First-principles data

Calculations on the Pt_Hf defect in ZrHfO₄ (space group Pc) (ordered phase of the alloy, minimum-energy defect configuration at each q) with HSE (remark: not checked against measurements) yield a minimum principal component of the elastic dipole tensor for q = 0 (positive = expansive) of -3.5 eV, a median of the three elastic dipole tensor eigenvalues for the defect with charge 0 (positive when the crystal tends to expand) of 1.8 eV and a largest eigenvalue of the defect force-dipole tensor at charge 0 (positive when the defect expands the lattice) of 9.1 eV.
Calculations on P-substituted Si₃Ge (P-4m2 host, 2.08% P occupancy of the Si sites, 7.5×10²⁰ dopants per cm³) (ordered alloy, periodic array of neutral dopants, site beside 4 Si, at the undoped r2SCAN lattice, site symmetry -42m, no spin-orbit coupling) with TASK on r²SCAN geometries (remark: the same calculation in HSE06 missed its lab check; another form is close in energy, and other methods may prefer it) yield an optical effective mass of the undoped host in the rigid-band approximation at the same electron concentration of 0.433 m₀ and an unscreened intraband plasma energy ħω_p of the dopant-free host with the Fermi level rigidly shifted to the same electron density of 1.55 eV.
With PBEsol on rescaled r²SCAN geometries (VASP), we obtain for Bi on Si's site at the double Shockley stacking fault (6,2) on (0001) in SiC (space group P6₃mc) (polytype 4H, Zhdanov numbers along the outward normal of the Si face, net charge +1) (remark: not checked against measurements; uncertain by about 0.01 eV from the potential step across the fault) a segregation energy (on the site nearest the fault plane, negative if bound, from the bulk's hexagonal site, from the side of the polar fault on which the guest's energy is lower) of 0.128 eV and a segregation energy (on the lowest site near the fault, negative if bound, from the bulk's hexagonal site, from the side of the polar fault on which the guest's energy is lower) of 0.064 eV.
With transition-state theory on HSE06-D3(BJ)//r²SCAN+rVV10, we obtain for the reaction MoCl5 → MoCl4* + Cl* at a full inhibitor layer of aniline (bound by aniline + OH* → C6H6N* + H2O; 2.7 per nm²) on a-MoO₃ with 4.1 OH/nm² (Mo native oxide model) (1.46 nm² surface unit cell, gas-phase pressure of 10 Pa) (remark: not checked against measurements; a structure isn't fully relaxed; from a constrained structure, not a true saddle; one patch of a glass that a learned potential made; the product can fall back, so it assumes a further step that takes 1 s; with estimated vibrations) a log10 of the net turnover frequency in s⁻¹ at 250 °C, neglecting competing reactions of -4.5, a log10 of the net turnover frequency in s⁻¹ at 400 °C, neglecting competing reactions of -6.6 and a log10 of the net turnover frequency in s⁻¹ at 550 °C, neglecting competing reactions of -7.8.
With optB88-vdW//rev-vdW-DF2, we obtain for the elementary step SiF₃N(CH₃)₂* + * → N(CH₃)₂* + SiF₃* on Si-terminated Mo₃Si(110) (remark: not checked against measurements) a ΔE_r (each adsorbed species calculated separately) of -0.42 eV.
Calculations on a C atom (bonded to 3 H and N; one of 6 alike) of intact adsorbed SiH(NMe2)3 on pristine CoSi₂(111) terminated by a complete Si–Co–Si triple layer (θ = 0.91 nm⁻²) with PBEsol ΔSCF on r²SCAN+rVV10 geometries (remark: not checked against measurements; at best metastable, as a reacted form is lower; the hole is probably overscreened in this small cell) yield a ΔE_B(C 1s) relative to gas-phase 3DMAS (C bound to 3 H and N), with Φ of the adsorbate-free surface added to the adsorbate's E_B of 0.17 eV.
Calculations on the reaction Br* + H* → HBr(g) (recombinative desorption) at the two atoms of the upper terrace's last dimer (Ge-Br and Ge-H) on otherwise H-covered Si(001)-2×1 with rebonded SB steps (4.73 nm² cell) with r²SCAN+rVV10 (remark: this method missed its lab check on barriers; a lower path may exist; the saddle may be that of another motion) yield an energy barrier of 2.07 eV, a reverse activation energy from the adsorbed products of 0.01 eV and an overall energy barrier including desorption (largest rise from any state to a later one) of 2.35 eV.
Calculations on a Ga atom (bonded to 4 O at 1.81 to 1.86 Å) in InGaZnO₄ in a low-density amorphous state at 4.75 g/cm³ (pristine structure from quench run 3) with r²SCAN (remark: such values missed their lab check; a learned potential made the glass) yield a nuclear quadrupole coupling constant C_Q of ⁷¹Ga of 11.4 MHz and an asymmetry parameter of the nuclear quadrupole interaction of 0.50.
Calculations on the Sn–Hg pair (neutral atoms, isolated) (lowest-energy spin-unrestricted solution found) with scalar-relativistic r²SCAN yield a ⟨S^2⟩ at 1.5 Å separation of 2.01, a ⟨S^2⟩ at 1.6 Å separation of 2.01, a ⟨S^2⟩ at 1.8 Å separation of 2.01, a ⟨S^2⟩ at 2 Å separation of 2.01, a ⟨S^2⟩ at 2.2 Å separation of 2.01 and a ⟨S^2⟩ at 2.4 Å separation of 2.01.
Calculations on gaseous BH2OCH(CH2N(CH3)2)(CH3) (10 Pa mixed with 100 Pa of N₂) with unimolecular rate theory on CCSD(T)//PBE0-D3(BJ) (remark: the same calculation in ωB97M-V missed its lab check on main-group rates; faster routes may be missing) yield a log10 of an upper bound on the total one-step unimolecular decomposition rate in s⁻¹ at 100 °C of -23.2, a log10 of an upper bound on the total one-step unimolecular decomposition rate in s⁻¹ at 200 °C of -14.6, a log10 of an upper bound on the total one-step unimolecular decomposition rate in s⁻¹ at 300 °C of -8.5, a log10 of an upper bound on the total one-step unimolecular decomposition rate in s⁻¹ at 400 °C of -4.3 and a temperature where the upper bound to the summed rate of one-step unimolecular decomposition pathways equals 0.01 s⁻¹ of 470 °C.
Calculations on wurtzite Al₀.₇₅Sc₀.₂₅N with titanium substituted on 12.5% of cation sites and a compensating cation-vacancy concentration of 4.17% of cation sites (cell and ions relaxed to zero stress, single Al₂₈Sc₁₂Ti₆N₄₈ SQS cell) with r²SCAN yield an open-circuit LA velocity along c, v_L^D of 8.25 km s⁻¹.
Calculations on Si–Si bond scission by OH⁻ in water for the silicon model cluster Si(SiH₃)₂F–SiH₃ (3 extra explicit H2O, [etchant] = 1 M, associative alternative to the lowest pathway found) with ωB97M-V/SMD//B3LYP-D4 (remark: this method missed its lab check) yield a ΔG‡(25 °C, largest rise from reactants or any earlier minimum) of 29.2 kJ/mol.
With HSE06 on r²SCAN+rVV10 geometries, we obtain for AlN:Zn,V (4.17 and 2.08 cat%, respectively), layered hexagonal structure with the layers fixed flat (cell and ions relaxed to zero stress, single Al₄₅Zn₂VN₄₈ SQS cell) (remark: not checked against measurements) a valence band offset relative to the wurtzite phase (anion-aligned) of 0.84 eV and a CBO with respect to the wurtzite phase (anion-aligned, positive if higher than in wurtzite) of -0.15 eV.
With r²SCAN, we obtain for an O atom (bonded to 2 In and 1 Ga; 2.72 Å from the defect) at an O vacancy holding two H (charge 0; as two H on metals; the missing O was bonded to 2 In and 1 Ga; nearest metals Ga at 1.8 Å, In at 2.1 Å, In at 2.4 Å, Ga at 3.4 Å and Zn at 3.5 Å) in amorphous In-Ga-Zn-O (In:Ga:Zn = 3:1:2) (remark: not checked against measurements; a learned potential made the glass; with the core hole its sign may differ) a ΔE_B(O 1s, initial state) with respect to the pristine-film O average of -0.17 eV and a change in the atom's initial-state O 1s binding energy on introducing the defect of -0.18 eV.
With optB88-vdW//rev-vdW-DF2, we obtain for the reaction CH3NC(CH3)N* → CH3CNCH3* + N* on Sc/Si-terminated ScSi(010) (axes c < a < b) (remark: not checked against measurements; the program warned about an electronic state) a ΔE_r (each adsorbed species calculated separately) of 0.59 eV.
With r²SCAN+rVV10, we obtain for the reaction SiH2Cl* → SiHCl* + H* (decomposition of an adsorbed fragment; the group's H moves to a surface Si atom that is three or more bonds from its site, and its Si atom bonds to a surface Si atom that is two bonds from its site) at the two atoms of one dimer (Si-SiH2Cl and Si-Cl) on otherwise clean Si(001)-2×1 with in-plane strain ε∥ = −1.5% (in-plane supercell area 2.29 nm²) a ΔE_ZPE of activation of -0.03 eV and a ZPE contribution to the reaction energy ΔE of 0.01 eV.
Calculations on dicarbonyl(methylcyclopentadienyl)(nitrosyl)molybdenum adsorbed on a full inhibitor layer of aniline (bound by aniline + OH* → C6H6N* + H2O; 4.5 per nm²) on amorphous Al₂O₃ film surface with an areal OH density of 7.2/nm² (in-plane cell area 1.11 nm²) with transition-state theory on optB88-vdW//r²SCAN+rVV10 (remark: not checked against measurements; one patch of a glass that a learned potential made; the slab has a lower form; with estimated vibrations) yield a log10(k_des/s⁻¹) for molecular desorption at 150 °C of 10.2, a log10(k_des/s⁻¹) for molecular desorption at 250 °C of 11.7 and a log10(k_des/s⁻¹) for molecular desorption at 350 °C of 12.6.
With r²SCAN ΔSCF, we obtain for a Zn atom (with a share of the trapped electrons; neighbours O at 1.92 and 2.03 Å; H at 2.01 Å; nearest metal Zn at 2.44 Å; 2.01 Å from the defect) at an O vacancy holding one H (charge -1; as H on metal; the missing O was bonded to 4 Zn; nearest metals Zn at 1.8 Å, Zn at 1.9 Å, Zn at 2.1 Å, Zn at 2.7 Å and Zn at 3.1 Å) in indium zinc oxide (amorphous, 1 In per 5 Zn) (remark: not checked against measurements; a learned potential made the glass; it may ionize in a larger cell; metals trap two of the electrons, and in HSE06 such forms are almost never as stable as charge +1; without the cell's charged background, about 0.2 eV higher per unit of positive charge) a Zn 2p XPS binding energy shift vs. the mean over Zn atoms in the defect-free film of 0.36 eV.
With HISS, we obtain for Ge on In's site near the interface of amorphous HfO2 on amorphous In2O3 (3.1 Å into the amorphous In2O3 from interface 1) (remark: one site in one model; a metastable level in HSE06; the glass itself may hold the carrier; includes a wider rearrangement of the stack; the same calculation in HSE06 missed its lab check) a thermodynamic charge-state transition energy (+3/+2) measured from the valence band top of amorphous In₂O₃ of 2.61 eV.
With RPBE, we obtain for interstitial F at the (112)[1-10] symmetric tilt grain boundary in C11b WSi2 (one solute atom per 0.82 nm²) (remark: not checked against measurements) an effect of solute on work of separation, per solute atom, Rice-Wang (positive = cohesion-enhancing, negative = embrittling), ground-state solute site on either fracture surface of -3.34 eV.
Calculations on SiF2(CH3)2 adsorbed on Ru(0001) with optB88-vdW//rev-vdW-DF2 (remark: the same calculation in rev-vdW-DF2 missed its lab check) yield an adsorption energy (negative values indicate binding) of -0.50 eV and an E_f (vs. CH₄(g), SiH₄(g), HF(g), H₂(g)) of -2.94 eV.
With binary-encounter-Bethe (BEB) theory on Hartree-Fock orbitals with an ωB97M-V threshold, we obtain for gaseous IrH(PF3)3 (name: hydridotris(trifluorophosphine)iridium) (remark: not checked against measurements; Hartree-Fock's electronic state may differ from DFT's) a total electron-impact ionization cross section at 70 eV of 19.1 Å², a total electron-impact ionization cross section at 100 eV of 20.2 Å², a total electron-impact ionization cross section at 200 eV of 18.1 Å², a total electron-impact ionization cross section at 500 eV of 11.8 Å² and a total electron-impact ionization cross section at 1000 eV of 7.46 Å².
Calculations on a short-circuited TiN(111)/Al₀.₆₇Sc₀.₃₃N(0001)/TiN(111) capacitor with a wurtzite film and Ti-terminated electrodes (8 cation planes thick, ordered alloy with zigzag chains of the rarer cation, rock-salt TiN strained to fit the film, single domain, with 1/3 N added for each outermost cation at its top interface, polarized away from the top interface) with RPBE on r²SCAN+rVV10 geometries (remark: not checked against measurements; the electrode is strained by up to 5.6%; an interface reacted; includes any change in the interface's reconstruction) yield an uncorrected reaction energy for N uptake by the stoichiometric interface from N₂ at 0 K of -0.35 eV per N added.
Calculations on a free-standing 1.1 nm thick (100) film of Mo (space group Im3̄m) (7-atomic-layer slab, ordered Cl adsorption on the top side at a coverage of 10.1 × 10¹⁴ atoms/cm², conduction along [001] at 300 K) with RPBE on rescaled r²SCAN geometries (remark: not checked against measurements; the adsorbed atoms are so close that they probably repel and overlap) yield a ballistic conductance per unit width at E − E_F = -0.2 eV of 11.7 G₀/nm, a ballistic conductance per unit width at E − E_F = -0.1 eV of 12.2 G₀/nm, a ballistic conductance per unit width at E − E_F = +0.1 eV of 12.9 G₀/nm and a ballistic conductance per unit width at E − E_F = +0.2 eV of 13.0 G₀/nm.